Simulation summary

With DFT (LDA), we obtain for orthorhombic TiGeSi (space group F222, No. 22) ((001) plane strained biaxially by +1%) a DOS near E_F (about ±0.2 eV) of 0.357 states/eV per atom.